Computed values

crystal, space group, functional, electron-phonon resistivity at 300 K [μΩ cm], expt.
ScRh₂Al, "Fm3̄m, cubic", r²SCAN, 7.2, -
Sc₂AsSe, "P6₃/mmc, hexagonal", r²SCAN, 26.7, -
ZrCo2B2, I4/mmm, PBEsol, 8.0, -
SrPd₃Tl₂, "P6mm, hexagonal", r²SCAN, 9.2, -
NaLi₂PdAu₂, "P4/mmm, tetragonal", r²SCAN, 5.6, -
Ca₃N, "P3̄m1, trigonal", r²SCAN, 8.6, -
Sc₃As₂S, "Immm, orthorhombic", r²SCAN, 16.7, -
Pd₅InGe, "P4/mmm, tetragonal", PBEsol, 7.8, -
Sc₃SnB, "Pm3̄m, cubic", r²SCAN, 55.7, -
ScBH, "R3̄m, rhombohedral", r²SCAN, 17.2, -
L10 TiGa, "P4/mmm, tetragonal", PBEsol, 15.6, -
rock-salt LaO, "Fm3̄m, cubic", PBEsol, 15.3, "resistivity = 270 μΩ cm (NaCl type, 300 K)"
Hf2TcIr, Fm-3m, r²SCAN, 7.1, -
SrCu₂Ge₂, "I4/mmm, tetragonal", r²SCAN, 11.1, -
TiSnS₂, "R3̄m, rhombohedral", PBEsol, 30.7, -
C15 TaV₂, -, PBEsol, 80.2, -
MgZr₃N₄, "Pm3̄m, cubic", PBEsol, 13.5, -
CaScNb2N4, P-3m1, PBEsol, 51.1, -
WC-type NbN, -, PBEsol, 30.2, "NbN (phase not stated): resistivity = 60 μΩ cm (300 K, prepared by powder nitridation)"
CaHo₃Ni₄B₁₆, "I4̄m2, tetragonal", r²SCAN, 31.0, -
GaHf₂AsTe₂, "P4̄m2, tetragonal", r²SCAN, 63.8, -
CrB-type YSi, -, PBEsol, 22.8, resistivity = 51 μΩ cm (293 K)
BaPdHg, P63/mmc, PBEsol, 22.4, -
Na₄MgGe, "P4/nmm, tetragonal", r²SCAN, 18.7, -